{"compound": "SnGeBi₂Te₅", "space_group": "R3m", "system": "(0001) biaxial strain, ε = -2.4%", "method": "rev-vdW-DF2", "strain normal to the (0001) plane [%]": 2.290}
{"compound": "GaAlSeS", "space_group": "P3m1", "system": "(0001) biaxial strain, ε = +2.4%", "method": "PBE+D3(BJ)", "strain normal to the (0001) plane [%]": -1.339}
{"compound": "Ge₂SiC", "space_group": "P3m1", "system": "(0001) biaxial strain, ε = -1.5%", "method": "DFT-PBE", "strain normal to the (0001) plane [%]": 0.593}
{"compound": "PtBi2", "space_group": "P31m", "system": "+2.4% biaxial strain in the (0001) plane", "method": "DFT-PBE", "strain normal to the (0001) plane [%]": -2.790}